Q: What does r²SCAN give for orthorhombic Y2Mo3O12 (space group Pbcn)?
A: The magnetic moment is 0.00 μB/atom.

Task: estimate the r2SCAN+rVV10 result for Sr₂MoO₅ (space group Pnma).
Answer: magnetic moment 0.00 μB/atom

Q: What does r²SCAN give for Sr₃Rh₈B₆ (space group Fmmm)?
A: The magnetic moment is 0.00 μB/atom.

Task: estimate the r2SCAN+rVV10 result for MgPtIn₄ (space group I4/mcm).
Answer: magnetic moment 0.00 μB/atom